Simulation summary

## CsAgUSe3 (Cmcm)
r2SCAN+rVV10 results
hole effective mass along a: 0.83 mₑ
effective hole mass along the crystallographic c axis: 2.4 mₑ
mh* along b: 31 mₑ

## Ba3Co2O8 (R-3m)
r2SCAN+U results
shear modulus of elasticity: 34.1 GPa
Young's modulus: 89.4 GPa
Poisson's ratio ν: 0.31
crystal density: 5.47 g/cm³
bulk modulus (K): 77.7 GPa
universal anisotropy factor AU: 0.33

## Sc2RhCu (Pmma)
r2SCAN meta-GGA results
atomic volume: 17 Å3/atom

## Pb6Se5S (C2/m)
r2SCAN+rVV10 results
average net Bader charge per Pb atom: 0.96 e
average net Bader charge per Se atom: -0.95 e
average net Bader charge per S atom: -1.05 e